{"compound": "cubic SrSnO3", "space_group": "#221", "method": "MPB, on r²SCAN with the gap of HSE06", "minimum pitch between two waveguides at 450 nm [nm]": 914}
{"compound": "Er2O2(CN2)", "space_group": "#164", "method": "HSE06", "remark": "4f levels left out", "theoretical direct band gap [eV]": 5.23}
{"compound": "monoclinic RhBi2", "method": "r²SCAN+rVV10", "plasma frequency along the a axis [eV]": 1.88, "plasma energy along the b direction [eV]": 2.32, "Drude plasma frequency for E ∥ c [eV]": 2.25, "ωp (maximum over directions) [eV]": 2.32}
{"compound": "KNaMg2Si4O10F2", "space_group": "C2/m", "method": "PBEsol", "calculated density [g/cc]": 2.86, "formation energy with respect to competing phases [meV per atom]": -26}
{"compound": "magnesium molybdenum oxide (MgMo2O5)", "space_group": "#63", "method": "HSE06, on the structure from r²SCAN+U", "high-frequency dielectric constant": 4.76}
{"compound": "intermetallic Pd4Pt5", "space_group": "#139", "method": "r²SCAN+rVV10", "calculated density [g/cc]": 17.33, "formation energy with respect to competing phases [meV per atom]": 16, "cohesive energy [eV atom⁻¹]": 5.40, "electronic DOS g(EF) [per eV per atom]": 1.70}
{"compound": "intermetallic Y3Pd5", "space_group": "#63", "method": "r²SCAN", "magnetization M [μB per atom]": 0.00}
{"compound": "barium manganese titanium oxide (Ba3Mn2TiO9)", "space_group": "#166", "method": "r²SCAN+U", "calculated density [g/cc]": 5.95}
{"compound": "CuTi2O2(PO4)2", "space_group": "#14", "method": "r²SCAN+U", "K0 [GPa]": 114}
{"compound": "K2Ga2Sb2O7", "space_group": "#164", "method": "r²SCAN", "ΔEf [eV atom⁻¹]": -1.85}
{"compound": "ilmenite-type ZnGeO3", "space_group": "#148", "method": "optB86b-vdW", "magnetization M [μB per atom]": 0.00}
{"compound": "yttrium gallium sulfide (YGa2S4)", "space_group": "#166", "method": "r²SCAN+rVV10", "calculated density [g/cc]": 3.74, "formation energy with respect to competing phases [meV per atom]": 165, "cohesive energy [eV atom⁻¹]": 4.46, "electronic DOS g(EF) [per eV per atom]": 0.40}
{"compound": "lithium lanthanum silicide (Li2La2Si3)", "space_group": "#63", "method": "r²SCAN", "G-modulus [GPa]": 48, "Young's modulus (Y) [GPa]": 116}
{"compound": "TbCuAl", "space_group": "P-62m", "method": "r²SCAN, from the optical spectrum", "ħω_p (Drude) [eV]": 3.59}
{"compound": "cesium copper titanium selenide (CsCu3TiSe4)", "space_group": "#11", "system": "temperature: 300", "method": "PET-MAD, anharmonic (SCPH), on a structure that the potential relaxed and DFT didn't", "σ^A (300 K, SCPH, MLIP, no zero-point motion)": 0.30}
{"compound": "intermetallic CuAl", "space_group": "#221", "system": "(221) facet", "method": "r²SCAN", "vacuum work function [eV]": 4.46}